## In2Al2AsSb3 (space group Imm2), at 2 GPa
DFT (r2SCAN) results
longest center-to-vertex distance in the Sb coordination polyhedron: 3.019 angstrom
volumetric strain: -3.556 %